Simulation summary

r2SCAN run on tetragonal B2FeW2(201) [P4/mbm], top layer B, then W finished: work function = 4.91 eV
r2SCAN run on NbRu [P4/mmm], (100) surface, ending in Nb over Ru finished: work function = 4.01 eV
r2SCAN run on Ru2FeSi [Fm-3m], (111) surface, ending in half a plane of Si over Ru finished: work function = 4.71 eV
r2SCAN run on rhombohedral C3NTa6(0001) [R3], top layer N, then 3 Ta finished: work function = 4.88 eV
r2SCAN run on cubic AuSc(100) [Pm-3m], top layer Au, then Sc finished: work function = 4.52 eV
r2SCAN run on hexagonal MoRu7(10-11) [P-6m2], top layer 2 Ru, then MoRu finished: work function = 4.51 eV
r2SCAN run on orthorhombic Al3Hf2(010) [Fdd2], top layer Hf, then Al finished: work function = 3.34 eV
r2SCAN run on hexagonal Fe6Ge6Sc(10-10) [P6/mmm], top layer 2 Ge, then 4 Fe finished: work function = 4.60 eV
r2SCAN run on rhombohedral AlNTi2(10-11) [R-3m], top layer Ti, then N finished: work function = 3.52 eV
r2SCAN run on alpha-SV3(100), top layer V, then 2 V finished: work function = 3.50 eV
r2SCAN run on D023-Ga3Zr(101), top layer Ga, then Ga, Ga and Zr finished: work function = 4.52 eV
r2SCAN run on hexagonal Ru2Sc(0001) [P63/mmc], top layer a half layer of Ru, then Sc finished: work function = 2.89 eV